First-principles data

1. Hf3SiO8 (P-43m): Boltzmann equation in r2SCAN fractional contribution of intermode tunnelling to κph at T = 300 K from the phonon Boltzmann equation in r2SCAN 6.22 %, r2SCAN Boltzmann-transport lattice thermal conductivity anisotropy (highest/lowest direction) at 300 K 1.00, smallest eigenvalue of the κL tensor at 300 K (r2SCAN-BTE) 6.52 W m-1 K-1, mean ratio of phonon line width to phonon frequency at 300 K (DFT-BTE, r2SCAN) 1.93 %, directionally averaged lattice thermal conductivity κL at 300 K from the r2SCAN phonon BTE 6.52 W m-1 K-1, average lattice thermal conductivity at 300 K for a grain size of 20 nm (r2SCAN) 3.29 W m-1 K-1
2. wurtzite GaP (P63mc): Boltzmann equation in r2SCAN fractional contribution of intermode tunnelling to κph at T = 300 K from the phonon Boltzmann equation in r2SCAN 0.04 %, r2SCAN Boltzmann-transport lattice thermal conductivity anisotropy (highest/lowest direction) at 300 K 1.07, smallest eigenvalue of the κL tensor at 300 K (r2SCAN-BTE) 103.86 W m-1 K-1, mean ratio of phonon line width to phonon frequency at 300 K (DFT-BTE, r2SCAN) 0.58 %, lattice thermal conductivity (κxx + κyy + κzz)/3 at 300 K in r2SCAN 108.7 W m-1 K-1; vs lab value: GaP (F-43m): thermal conductivity = 1.11 W/(cm K) (275 K)